Calculated properties

Task: estimate the r2SCAN meta-GGA result for tetragonal intermetallic BaPt2GaSn [P4/nmm].
Answer: resistivity times mean free path along worst axis 34.1 ×10⁻¹⁶ Ω m²

Q: What does r2SCAN meta-GGA give for hexagonal intermetallic BaAg3Cd2 [P6/mmm]?
A: The resistivity times mean free path along worst axis is 21.7 ×10⁻¹⁶ Ω m².

Q: What does r2SCAN meta-GGA give for orthorhombic intermetallic Mg8AgAl2 [Immm]?
A: The resistivity times mean free path along worst axis is 17.2 ×10⁻¹⁶ Ω m².

Task: estimate the r2SCAN meta-GGA result for tetragonal intermetallic LaSc4Pd5 [P4/mmm].
Answer: resistivity times mean free path along worst axis 41.3 ×10⁻¹⁶ Ω m²

Q: What does r2SCAN meta-GGA give for tetragonal intermetallic Nb6FeNi [I4/mmm]?
A: The resistivity times mean free path along worst axis is 15.1 ×10⁻¹⁶ Ω m².

Task: estimate the r2SCAN meta-GGA result for VMoAu [C2/m].
Answer: resistivity times mean free path along worst axis 37.2 ×10⁻¹⁶ Ω m²

Task: estimate the r2SCAN meta-GGA result for tetragonal intermetallic BaSr4Zn [P4/mmm].
Answer: resistivity times mean free path along worst axis 78.4 ×10⁻¹⁶ Ω m² and spin polarisation of current -4 %

Task: estimate the r2SCAN meta-GGA result for orthorhombic intermetallic Mn3Pd3Pt2 [Cmmm].
Answer: resistivity times mean free path along worst axis 17.5 ×10⁻¹⁶ Ω m² and spin polarisation of current 25 %

Q: What does r2SCAN+rVV10 give for monoclinic manganese titanium telluride (MnTi2Te6) [C2/m]?
A: The resistivity times mean free path along worst axis is 50.6 ×10⁻¹⁶ Ω m² and the spin polarisation of current is 3 %.

Q: What does r2SCAN meta-GGA give for Sr2PdZn3Ge4 [P-4m2]?
A: The resistivity times mean free path along worst axis is 37.9 ×10⁻¹⁶ Ω m².

Task: estimate the r2SCAN meta-GGA result for orthorhombic intermetallic Zr6Co5Rh [Cmmm].
Answer: resistivity times mean free path along worst axis 15.5 ×10⁻¹⁶ Ω m² and spin polarisation of current 22 %

Q: What does r2SCAN meta-GGA give for monoclinic intermetallic In6Ga5Sn [C2/m]?
A: The resistivity times mean free path along worst axis is 12.4 ×10⁻¹⁶ Ω m².

Task: estimate the r2SCAN meta-GGA result for GdY2PdPt2In3 [Amm2].
Answer: resistivity times mean free path along worst axis 31.0 ×10⁻¹⁶ Ω m²

Task: estimate the r2SCAN meta-GGA result for tetragonal intermetallic Y4Mg5Zr [P4/mmm].
Answer: resistivity times mean free path along worst axis 25.4 ×10⁻¹⁶ Ω m² and spin polarisation of current 4 %

Q: What does r2SCAN meta-GGA give for monoclinic yttrium rhodium silicide (Y3Rh7Si4) [C2/m]?
A: The resistivity times mean free path along worst axis is 47.3 ×10⁻¹⁶ Ω m².

Q: What does r2SCAN meta-GGA give for rhombohedral intermetallic Sc5In2 [R-3m]?
A: The resistivity times mean free path along worst axis is 45.5 ×10⁻¹⁶ Ω m² and the spin polarisation of current is -15 %.